Calculated properties

r2SCAN+D3(BJ) predicts that HfGa2Cd3O8 (space group P1, triclinic) has a calculated largest energy gap near the Fermi level of 1.660 eV and a calculated highest occupied to lowest unoccupied eigenvalue gap of 1.660 eV. PBEsol+DMFT gives the Ni3CoFe2(100) surface (space group Cmmm, orthorhombic) (5.2 Å slab) a largest persistent d-electron local moment in the paramagnet of 2.740 Bohr magnetons and a highest instantaneous on-site magnetic moment of the d electrons of 2.881 Bohr magnetons. PET-OMat-S (machine-learned potential) gives Mn6V5Ge (space group Cmmm, orthorhombic) (remark: without LO-TO splitting) a highest Γ-point phonon frequency of 348 cm^-1. r2SCAN gives Fe-site Ga (Ga(Fe)) (site 4 of 4) in Fe13Ge3 (space group Pm-3m, cubic) (1/26 substitution) a near-Fermi-level density of states (DOS, window half-width ≈ 0.4 eV) of 0.590 states/eV per atom, a spin polarisation near the Fermi level of -39.52 % and a highest spin moment of any atom of 2.903 Bohr magnetons. BEEF-vdW gives the Co8Mo(001) surface (space group I4/mmm, tetragonal) (7.0 Å slab) (remark: doubtful) a near-Fermi-level density of states (DOS, window half-width ≈ 0.2 eV) of 1.320 states/eV per atom, a spin polarisation near the Fermi level of -57.33 % and a highest spin moment of any atom of 1.627 Bohr magnetons. r2SCAN predicts that Sn5HgSe6 (space group C2/m) has a unit cell dimension a of 7.308 angstrom, a b-axis length of 12.68 angstrom, a c-axis length of 7.309 angstrom, a mass per unit volume of 6.588 g/cc, an average nearest-neighbor distance of 2.958 angstrom and a ∠(a, c) of the conventional cell of 109.3 °. r2SCAN+SOC predicts that the Ag5ZrMg4(101) surface (space group P4/mmm, tetragonal) (12.4 Å slab) has a work function of 3.82 eV. rev-vdW-DF2 predicts that the (11-20) surface of LiAuH2 (space group R-3m) (7.8 Å film) (remark: doubtful: it includes the strain energy of another functional's geometry) has a γ_surf of 0.49 J/m^2.